{"compound": "Rb2MgCrF6", "space_group": "P4/mmm", "method": "HSE", "redshift of the HSE06 gap Eg upon FM alignment of the moments [eV]": 1.31, "HSE06 band gap Eg for ferromagnetic ordering [eV]": 2.52}
{"compound": "Rb3Mn2Br7", "space_group": "P63", "method": "HSE", "redshift of the HSE06 gap Eg upon FM alignment of the moments [eV]": 0.98, "HSE06 band gap Eg for ferromagnetic ordering [eV]": 3.64}
{"compound": "CsFeF3", "space_group": "Cmmm", "method": "HSE", "redshift of the HSE06 gap Eg upon FM alignment of the moments [eV]": 0.70, "HSE06 band gap Eg for ferromagnetic ordering [eV]": 3.48}
{"compound": "CsVBr3", "space_group": "P63/mmc", "method": "HSE", "redshift of the HSE06 gap Eg upon FM alignment of the moments [eV]": 1.08, "HSE06 band gap Eg for ferromagnetic ordering [eV]": 3.01}
{"compound": "monoclinic RbFeF3", "space_group": "C2/c, monoclinic", "method": "HSE", "redshift of the HSE06 gap Eg upon FM alignment of the moments [eV]": 0.05, "HSE06 band gap Eg for ferromagnetic ordering [eV]": 3.40}
{"compound": "orthorhombic Cr3Sb2AsO12", "space_group": "Cmmm, orthorhombic", "method": "HSE", "redshift of the HSE06 gap Eg upon FM alignment of the moments [eV]": 0.98, "HSE06 band gap Eg for ferromagnetic ordering [eV]": 1.56}
{"compound": "monoclinic NaMnF5", "space_group": "C2/c, monoclinic", "method": "HSE", "redshift of the HSE06 gap Eg upon FM alignment of the moments [eV]": 0.70, "HSE06 band gap Eg for ferromagnetic ordering [eV]": 3.29}
{"compound": "orthorhombic Sr2MnAlO5", "space_group": "Ima2, orthorhombic", "method": "HSE", "redshift of the HSE06 gap Eg upon FM alignment of the moments [eV]": 1.94, "HSE06 band gap Eg for ferromagnetic ordering [eV]": 0.93}
{"compound": "cubic Cs2MgMnF6", "space_group": "Fm-3m, cubic", "method": "HSE", "redshift of the HSE06 gap Eg upon FM alignment of the moments [eV]": 0.24, "HSE06 band gap Eg for ferromagnetic ordering [eV]": 6.40}
{"compound": "cubic Cs2FeAuF6", "space_group": "Fm-3m, cubic", "method": "HSE", "redshift of the HSE06 gap Eg upon FM alignment of the moments [eV]": 0.20, "HSE06 band gap Eg for ferromagnetic ordering [eV]": 2.95}
{"compound": "MnCl2", "space_group": "Pnnm", "method": "HSE", "redshift of the HSE06 gap Eg upon FM alignment of the moments [eV]": 0.48, "HSE06 band gap Eg for ferromagnetic ordering [eV]": 4.30}
{"compound": "trigonal RbFe(SO4)2", "space_group": "P-3, trigonal", "method": "HSE", "redshift of the HSE06 gap Eg upon FM alignment of the moments [eV]": 0.03, "HSE06 band gap Eg for ferromagnetic ordering [eV]": 3.69}
{"compound": "orthorhombic VOBr", "space_group": "Pmmn, orthorhombic", "method": "HSE", "redshift of the HSE06 gap Eg upon FM alignment of the moments [eV]": 0.40, "HSE06 band gap Eg for ferromagnetic ordering [eV]": 2.41}
{"compound": "Cs2MnCl6", "space_group": "Fm-3m", "method": "HSE", "redshift of the HSE06 gap Eg upon FM alignment of the moments [eV]": 0.14, "HSE06 band gap Eg for ferromagnetic ordering [eV]": 2.09}
{"compound": "tetragonal CaMn2F6", "space_group": "I4/mmm, tetragonal", "method": "HSE", "redshift of the HSE06 gap Eg upon FM alignment of the moments [eV]": 0.51, "HSE06 band gap Eg for ferromagnetic ordering [eV]": 5.30}
{"compound": "orthorhombic ZnNi2(BO3)2", "space_group": "Pnnm, orthorhombic", "method": "HSE", "redshift of the HSE06 gap Eg upon FM alignment of the moments [eV]": 0.78, "HSE06 band gap Eg for ferromagnetic ordering [eV]": 4.32}